First-principles data

Task: estimate the HSEsol result for the (010) surface of ScCu2InO4 [C2/m] (6.5 Å film).
Answer: EA 3.32 eV

Task: estimate the HSE03 result for cubic Na5Ag3Se4 [P-43m].
Answer: calculated energy gap 1.36 eV

Q: What does HSE06@PBE give for the (10-10) surface of Ge3Si [P63mc] (6.8 Å film, hydrogen-capped)?
A: The calculated energy gap is 1.74 eV.

Q: What does BLYP give for Ga substituting for Ge (next to 1 Ge and 3 Sn) in Ge3Sn [P3m1] (1 in 27)?
A: The electronic density of states near the Fermi level (within about 0.4 eV) is 0.120 states/eV per atom.

Task: estimate the SCAN result for hexagonal Ni3N.
Answer: electronic density of states near the Fermi level (within about 0.4 eV) 0.615 states/eV per atom

Task: estimate the r2SCAN result for a 2D sheet of Hf4S4TeSe3 (remark: doubtful).
Answer: ionization potential 5.54 eV

Q: What does r2SCAN+D3(BJ) give for neutral antisite S on the Se sublattice in trigonal ZrSSe [P3m1] (27-atom cell)?
A: The average nearest-neighbor outward relaxation at the defect site is -0.022 angstrom and the largest displacement magnitude among host-lattice atoms is 0.022 angstrom.

Task: estimate the PBEsol result for neutral O in an interstitial position in rock-salt SnSe [Fm-3m] (32-atom cell, from the pure elements) (remark: doubtful).
Answer: E_f -1.06 eV

Q: What does PBE+D3(BJ) give for Se substituting for Cl in Ba2F2BrCl [P4mm] (1 in 4) (remark: doubtful: it includes the strain energy of another functional's geometry)?
A: The ΔE_sub is 3.43 eV.

Task: estimate the PBE result for a thin (110)-oriented layer of Fe3Ni2 (about 8 Å thick ({321} on the underlying cubic axes), with Ru for the outermost Fe).
Answer: E_vac − EF 4.69 eV

Task: estimate the PBE result for the (11-20) surface of LiPd [P-6m2] (8.2 Å film).
Answer: E_vac − EF 3.53 eV

Q: What does PBEsol give for orthorhombic VMnB2 [Amm2]?
A: The a-axis lattice constant is 2.923 angstrom, the b lattice parameter is 2.987 angstrom, the c lattice constant is 7.733 angstrom, the theoretical density is 6.270 g/cm3, the ⟨dNN⟩ is 1.977 angstrom and the shortest nearest-neighbor distance is 1.773 angstrom.

Q: What does rVV10 give for a 2D sheet of orthorhombic Cu2SO4 [Fddd] (3 layers)?
A: The energy of cleavage is 0.54 J m-2.

Task: estimate the PET-OMat-S (machine-learned potential) result for orthorhombic MnFeNiPt5 [Immm].
Answer: mean atomic volume 14.5 Å^3/atom

Q: What does r2SCAN give for a (001) slab of orthorhombic WGeSi [Cmcm] (4.6 Å film) (remark: doubtful: it includes the strain energy of another functional's geometry)?
A: The surface energy per unit area is 2.01 J m-2.

Q: What does LDA give for orthorhombic NbWSe4 [Pmn21]?
A: The electronic density of states near the Fermi level (within about 0.4 eV) is 0.410 states/eV per atom.